First-principles data

compound; space group; system; theory; remark; result
CoPt₄; I4/mmm; neutral Pt-on-Co antisite defect (Pt_Co), 25-atom cell, Co-rich; DFT-r2SCAN; -; energy of formation 0.49 eV
TlGaF₆; R3̄; substitutional Zn impurity at the Ga site (Zn_Ga), 1 in 4; DD-PBE0; doubtful: the run may have ended in a false, metastable or unconverged electronic or spin state; "calculated widest gap in the density of states around E_F 4.433 eV; calculated ε(lowest unoccupied) − ε(highest occupied) 0.000 eV; maximum site-projected spin moment 0.182 μ_B"
NbW₃Se₅Te₃; P3m1; neutral Li in an interstitial position (Liᵢ), 36-atom cell; DFT-r2SCAN; -; D(E) averaged from about 0.4 eV below to about 0.4 eV above E_F 0.307 states/eV per atom
SrLa₂O₄; Cmcm; substitutional Ba impurity at the La site (Ba_La), 25% Ba; PBEsol+SOC; -; "total spin magnetic moment of the cell 0.975 μ_B; maximum site-projected spin moment 0.357 μ_B; maximum absolute m_orb over all atomic sites 0.007 μ_B"